Simulation summary

r²SCAN+rVV10 gives sphalerite-structure ZnO:(Li,Ga) with 25 at.% Li and 25 at.% Ga relative to all cations (fully relaxed Zn24Li12Ga12O48 supercell, one special quasi-random structure) a mean atomic charge of Zn from Bader analysis of 1.27 e, a mean atomic charge of Ga from Bader analysis of 1.90 e, a mean atomic charge of Li from Bader analysis of 0.89 e and a mean atomic charge of O from Bader analysis of -1.33 e.

r²SCAN+rVV10 predicts that Na-B co-doped h-BN-like ZnO (4.17% Na, 4.17% B of cation sites), constrained to be planar (fully relaxed Zn44Na2B2O48 supercell, one special quasi-random structure) has a mean atomic charge of Zn from Bader analysis of 1.31 e, a mean atomic charge of Na from Bader analysis of 0.85 e, a mean atomic charge of B from Bader analysis of 2.41 e and a mean atomic charge of O from Bader analysis of -1.33 e.